Computed values

When Co substituting for Ru in Ta2RuPt (I4/mmm) (1 in 8) is calculated with HSE, the density of electronic states g(E) within roughly 0.4 eV on either side of the Fermi level is 0.582 states/eV per atom.

When HgCd₂MgSe₄ (I-42m) is calculated with r²SCAN, the elastic stiffness constant C44 is 22.81 GPa, the Hill-averaged Poisson ratio is 0.362, the longitudinal sound speed in the polycrystalline material is 3.572 km s⁻¹, the speed of sound (shear waves, polycrystal) is 1.661 km s⁻¹ and the θD from the mean sound velocity is 182.6 K.

We ran HSE on Hg₂Ca₃P₄ (C2/m) (remark: doubtful: the gap is so narrow that the bands may be inverted) and found that its electron effective mass m* is 0.19 m₀.

We ran DD-r²SCANH on a neutral O vacancy in ZnBa₂O₂Cl₂ (C2/m) (28-atom supercell) and found that its theoretical width of the largest electronic gap close to EF is 4.399 eV and its theoretical HOMO-LUMO gap is 4.399 eV.

When MoYN₃ (Pmc2₁) is calculated with GGA-PBEsol, the speed of sound (shear waves, polycrystal) is 3.500 km s⁻¹ and the θD from the mean sound velocity is 499.0 K.

We ran PET-OMat-S (machine-learned potential) on MgGa2 (I4/mmm) (remark: without LO-TO splitting) and found that its highest Γ-point phonon frequency is 181 cm-1.

When the (010) surface of Ga2Ti2O7 (P21/c) (9.8 Å film) is calculated with HSEsol, the theoretical min. direct gap is 4.329 eV.

We ran PET-OMat-S (machine-learned potential) on In₃Ag₇(1 0 0) (C2/m) (21.9-Å-thick slab) and found that its surface energy σ is 0.65 J/m^2.

We ran r²SCAN+D3(BJ) on an ultrathin sheet of ScSe₅ (Cmcm) (layer number N = 1) and found that its E_f is -0.63 eV per atom.

When a neutral O vacancy (3-fold site) in RbAmCO5 (P63/mmc) (48-atom cell) is calculated with GGA-PBEsol, the average outward displacement of the defect's nearest neighbors is -0.129 angstrom and the maximum change in position of a host atom is 0.129 angstrom.

We ran r²SCAN on a neutral Zn vacancy in Hg2Zn2OF6 (Fd-3m) (44-atom cell) (remark: doubtful: the moment doesn't fit the electron count, so bands are partly filled on this k-mesh) and found that its theoretical width of the largest electronic gap close to EF is 1.197 eV and its theoretical HOMO-LUMO gap is 0.000 eV.

When a Ge dopant on a Si site in Fe₂Si (diiron silicide) (P-3m1) (1 in every 12 substituted) is calculated with PBEsol+DMFT, the max. long-lived d moment (PM state) is 2.305 μB and the maximum instantaneous local moment of a d shell is 2.576 μB.

When a neutral As vacancy (next to 4 Ga) in Ga₃InP₂As₂ (Pmm2) (vs. pure elements, 32 atoms/cell) is calculated with r²SCAN, the defect formation enthalpy ΔHf is 3.72 eV.

When GaPt₂Ti₃ (P4/mmm) is calculated with vdW-DF2, the density of electronic states g(E) within roughly 0.4 eV on either side of the Fermi level is 0.965 states/eV per atom.

When the (11-20) surface of BaMgZn2Ga2 (P-3m1) (8.8 Å film) is calculated with rev-vdW-DF2, the density of electronic states g(E) within roughly 0.2 eV on either side of the Fermi level is 0.503 states/eV per atom.

We ran HSE on the (100) surface of Cs2RuO2Cl4 (I4/mmm) (14.5 Å film) and found that its ionization potential (IP) is 7.54 eV.

When CoIr₃Ru(0 0 1) (C2/m) (10.1-Å-thick slab) is calculated with r²SCAN (remark: doubtful), the density of electronic states g(E) within roughly 0.2 eV on either side of the Fermi level is 1.041 states/eV per atom, the spin polarization ratio near the Fermi energy is -8.71 % and the highest spin moment of any atom is 1.983 μB.

We ran HISS on Sn substituting for Si in a sheet of SiTe2 (1 in 8) (remark: doubtful) and found that its ionization potential (IP) is 5.91 eV.

When a neutral Si-on-In antisite defect in In₃CuCa₃Si₂ (P31m) (vs. pure elements, 27 atoms/cell) is calculated with HSE (remark: doubtful: it includes the strain energy of another functional's geometry), the defect formation enthalpy ΔHf is 0.69 eV.

We ran LAK on a Pb dopant on an Au site in AuKRbP (P2₁/m) (1 in every 8 substituted) (remark: doubtful: it includes the strain energy of another functional's geometry) and found that its ΔE_sub is 2.16 eV.

We ran GGA-PBEsol on a neutral Mg vacancy (site 3 of 3) in NiPt₆Mg₅ (Immm) (36-atom supercell) and found that its density of electronic states g(E) within roughly 0.4 eV on either side of the Fermi level is 0.553 states/eV per atom.

When a P dopant on a Si site in GeSiC₃ (R-3m) (1 in every 8 substituted) is calculated with MS-B86bl, the theoretical HOMO-LUMO gap is 0.000 eV.

When a Si dopant on a Mo site in Al₅Mo (C2/c) (1 in every 6 substituted) is calculated with GGA-PBEsol, the density of electronic states g(E) within roughly 0.4 eV on either side of the Fermi level is 0.352 states/eV per atom.

When Zn₂Mg (C2/c) is calculated with r²SCAN, the smallest interatomic separation is 2.693 angstrom.

We ran r²SCAN on Sc₄B₇C (Cmmm) (near pair) and found that its density of electronic states g(E) within roughly 0.4 eV on either side of the Fermi level is 0.258 states/eV per atom.

When the (10-10) surface of MgPt2Ga (P63/mmc) (11.0 Å film) is calculated with rev-vdW-DF2 (remark: doubtful: it includes the strain energy of another functional's geometry), the surface energy σ is 1.70 J/m^2.

When a neutral Al-on-Ni antisite in ScHf2NiCu2Al3 (Amm2) (36-atom cell) is calculated with r²SCAN, the average outward displacement of the defect's nearest neighbors is 0.106 angstrom and the maximum change in position of a host atom is 0.164 angstrom.

We ran HSE on CdCu₂SiS₂Te₂(1 1 0) (Fmm2) (11.5-Å-thick slab) and found that its surface energy σ is 0.32 J/m^2.

When Nb₂Ta₂C₃(10-11) (R-3m) (10.7-Å-thick slab) is calculated with r²SCAN+SOC (remark: doubtful: the cells may differ in a second way, such as a distortion that only some of them made, so their differences needn't come from the stated change), the vacuum work function is 4.46 eV.

We ran vdW-DF-C09 on a P dopant on a C site in SnV₄C₂Se (P-6m2) (1 in every 8 substituted) (remark: doubtful: it includes the strain energy of another functional's geometry) and found that its ΔE_sub is 0.60 eV.

When Pt₂CoO₆ (P-31m) is calculated with GGA-PBEsol, the net magnetization is 0.44 μB/atom.

We ran GGA-PBEsol on a N dopant on an O site (next to 2 Cu) in CuYO₃ (Pbcm) (1 in every 24 substituted) and found that its total magnetization of the cell is 1 μB and its highest spin moment of any atom is 0.558 μB.